We ran r²SCAN+rVV10 on Pca2₁ Hf0.5Zr0.5O2 with 3.12% Ca on cation sites, compensated by vacancies on 1.56% of O sites ((111) film, εxx = εyy = +3%, single SQS cell (Zr16Hf15CaO63)) and found that its Bader charge of Ca (average) is 1.59 e, its Bader charge of Hf (average) is 2.73 e, its Bader charge of Zr (average) is 2.69 e and its Bader charge of O (average) is -1.36 e.